At the GGA-PBEsol level, rhombohedral RbNbO3 (R3m, #160) (remark: doubtful: the cell is unstable against strain in DFT) shows an elastic modulus C44 of 27.50 GPa, a Voigt-Reuss-Hill Poisson ratio ν_VRH of 0.361, a longitudinal acoustic velocity (polycrystalline average) of 5.156 km s⁻¹, a polycrystalline transverse sound velocity of 2.402 km s⁻¹ and a Debye temperature ΘD from the average sound velocity of 339.0 K. According to SevenNet-0 (machine-learned potential), hexagonal ReCo3 (P63/mmc, #194) has an elastic modulus C44 of 50.02 GPa, a Voigt-Reuss-Hill Poisson ratio ν_VRH of 0.405, a longitudinal acoustic velocity (polycrystalline average) of 5.350 km s⁻¹, a polycrystalline transverse sound velocity of 2.135 km s⁻¹ and a Debye temperature ΘD from the average sound velocity of 319.8 K. At the MACE-MPA-0 (machine-learned potential) level, In4AlSb4As (I-4m2) shows an elastic modulus C44 of 27.16 GPa, a Voigt-Reuss-Hill Poisson ratio ν_VRH of 0.312, a Vickers hardness (empirical model) of 2.899 GPa, a longitudinal acoustic velocity (polycrystalline average) of 3.677 km s⁻¹, a polycrystalline transverse sound velocity of 1.921 km s⁻¹ and a Debye temperature ΘD from the average sound velocity of 198.5 K. At the HSE06 level, TiZnCd2 (P4/mmm) (on the lattice of TiZnIn2) (remark: doubtful: differences from other cells or methods may come from unequal k-meshes, smearings or other settings) shows an elastic modulus C44 of 55.69 GPa.